Calculated properties

* hydroxylated α-Al2O3(0001) surface (15.3 bridging OH nm⁻²), reaction O-H* + HfI4 → O-HfI3* + HI (first ligand exchange), 1.37 nm² surface cell: ωB97M-V//r²SCAN+rVV10 (remark: r2SCAN+rVV10 missed its lab check on barriers; a lower path may exist) saddle-point energy relative to the separated reactants -1.26 eV, Ea,rev (from adsorbed products) 0.91 eV
* bare Mo(110), reaction Mo(NtBu)2(NMe2)2 → Mo(NtBu)(NMe2)2* + NtBu* (Mo(NtBu)2(NMe2)2 = bis(tert-butylimido)bis(dimethylamido)molybdenum) at a full inhibitor layer of butanethiol (bound by BuSH → C4H9S* + ½ H2; 5.9 per nm²), 1.54 nm² cell: optB88-vdW//r²SCAN+rVV10 (remark: not checked against measurements; a surface atom is drawn up, over an unknown barrier; the top may be a constrained point on the way into the layer) ETS − E(separated reactants) 7.91 eV, change in transition-state energy due to the inhibitor (inhibited − uninhibited, most favorable site on each) 12.13 eV